Calculated properties

At the ωB97M-V//ωB97X-D3(BJ) level, the gas-phase dissociative ionization e⁻ + GeH(NMe2) → GeH + NMe2⁺ + 2 e⁻ (remark: not checked against measurements; a ground state's spin is unsure; the ion is taken intact, though it has a lower isomer) shows a reaction threshold energy from thermochemistry at 0 K of 12.09 eV. According to RPBE//r²SCAN+rVV10, the reaction Zr* + 4 F* + 3 HBr(g) → Zr vacancy + ZrFBr3(g) + 3 HF(g) at a top Zr atom (originally bonded to 6 F) on beta-ZrF4 (-111) (1.80 nm² cell) (remark: r2SCAN+rVV10 missed its lab check on which materials etch) has an overall ΔE per removed atom of 1.23 eV. At the ωB97X-D3(BJ) level, the protolytic elimination of HF from ZrF4 + HCl to form ZrClF3 in the gas phase shows an entropy of activation at 298 K with respect to the free reactants (singlet channel, 1 bar standard state) of -128.1 J/(mol K) and a zero-point energy correction to the activation enthalpy from separated reactants (singlet pathway) of 1.3 kJ mol⁻¹. According to CCSD(T)//ωB97X-D3(BJ), dissociative electron ionisation of an isolated HC3N molecule giving neutral CHCC, N⁺ and 2 outgoing electrons (parent molecule: cyanoacetylene) has a reaction threshold energy from thermochemistry at 0 K of 22.82 eV. According to DFT (PBEsol), a single Cu adatom on Cu(111) with Ir in a quarter of its top layer (remark: not checked against measurements; the added element's arrangement is assumed) has a hopping diffusion barrier E_hop along the lowest-barrier direction of 0.293 eV. According to r2SCAN meta-GGA, a free-standing 0.64 nm thick (110) film of IrAl (Pm-3m) (3 atomic layers, with 7.9 F atoms/nm² adsorbed in an ordered layer on the top face, 300 K, current along [001], by projection on atomic spheres) has a ballistic conductance fraction on the F adatoms of 2.0 %, a fraction of the ballistic conductance carried by layer 1 from the top (Al/Ir) of 31.3 %, a fraction of the ballistic conductance carried by layer 2 from the top (Al/Ir) of 29.1 % and a fraction of the ballistic conductance carried by layer 3 from the top (Al/Ir) of 37.6 %. According to ωB97M-V//ωB97X-D3(BJ), dissociative electron capture by gaseous WCl2Br3 to give WClBr3⁻ and atomic chlorine (remark: not checked against measurements; far from the other functionals) has a reaction threshold energy from thermochemistry at 0 K of 0.13 eV. At the r2SCAN meta-GGA level, a-InGaZnO4:H_i (168-atom sample no. 3, Fermi level at the conduction band minimum, against ½H2) (remark: a learned potential made the glass; not checked against measurements) shows a formation energy E^f[X^q] of the lowest-energy site, q = +1 of -1.41 eV and a formation energy at the most stable site in charge state -1 (hydride only at charge -1) of 0.63 eV. At the r²SCAN-D4/SMD//B3LYP-D4 level, Si(OSiH3)F2-OSiH3 + NH4⁺/F⁻ (aqueous Si–O cleavage, SiO2 cluster model) (3 further explicit waters, etchant at 1 mol/L, its parts already together, associative path) (remark: this method missed its lab check) shows a Gibbs free energy of the fourth intermediate (adduct) relative to the separated reactants at 25 °C of 27.5 kJ mol⁻¹ and a G_rel of the product complex (25 °C, reference: infinitely separated reactants) of -0.7 kJ mol⁻¹. According to r²SCAN+rVV10, a surface O atom (bonded to Si, and to Si of the adsorbate; level with the adsorbate-free surface's top heavy atom) beside the adsorbed product of the step O-SiMe2(NMe2)* + O3 → O-SiMe(NMe2)(CH2-OOOH)* (earlier: SiMe2(NMe2)2 binds at O-H and loses NMe2 as HNMe2) on α-cristobalite SiO2(101) with 4.9 Q³ silanols/nm² (coverage 0.61 per nm²) (remark: the product may have lower forms) has an O-Si bond distance of 1.61 Å and a d(O–Si_ads) of 1.63 Å. According to optB88-vdW//r²SCAN+rVV10, MoCl5 adsorbed on a full inhibitor layer of 3-hexyne (bound by hexyne → C6H9* + ½ H2; 3.2 per nm²), less one molecule per cell, on clean Ru(0001) surface (1.57 nm² cell) (remark: not checked against measurements) has a molecular adsorption energy (negative if bound) of -2.20 eV. According to ωB97M-V//ωB97X-D3(BJ), the gas-phase dissociation GaCl2(NEtMe)⁻ → GaCl(NEtMe) + Cl⁻ (remark: not checked against measurements) has an energy change on dissociation at 0 K of 1.95 eV.